## Re24Ti5 [I-43m], neutral Re-on-Ti antisite (next to 12 Re and 4 Ti), 29-atom cell, Re-rich
PBEsol results
energy of formation: 0.46 eV

## ThCu2 [P6/mmm], neutral Th vacancy, 36-atom cell, Cu-rich
r2SCAN results
energy of formation: 3.03 eV

## W3MoS8 [Pmm2], neutral S_W defect (site 1 of 3), 24-atom host supercell, chemical potentials taken from the elemental phases
r2SCAN+D3(BJ) results
energy of formation: 6.15 eV

## TaNbO5 [Pmm2], neutral Nb_Ta defect, 28-atom host supercell, chemical potentials taken from the elemental phases
PBE results
energy of formation: 0.52 eV

## Sc3C2F [P-3m1], neutral V_Sc defect (6-fold site), 24-atom host supercell, chemical potentials taken from the elemental phases
SevenNet-0 (machine-learned potential) results
energy of formation: 6.51 eV

## FeGa3 [P4_2/mnm], neutral V_Fe defect, 32-atom supercell, Ga-rich conditions
revPBE results
remark: doubtful: it includes the strain energy of another functional's geometry
energy of formation: 1.02 eV

## GeBi4Te7 [P-3m1], neutral V_Bi defect (site 2 of 2), 36-atom host supercell, chemical potentials taken from the elemental phases
rev-vdW-DF2 results
remark: doubtful
energy of formation: 2.63 eV

## B2CSe [R3m], neutral V_B defect (3-fold site), 28-atom host supercell, chemical potentials taken from the elemental phases
PBE results
energy of formation: 2.56 eV